Simulation summary

## splitting of CHCHCHCO* into co-products CHCHCH* and CO* on the (211) face of rhodium
optB88-vdW//rev-vdW-DF2 results
remark: not checked against measurements
reaction energy relative to isolated adsorbed species, without coadsorbate interactions: -0.79 eV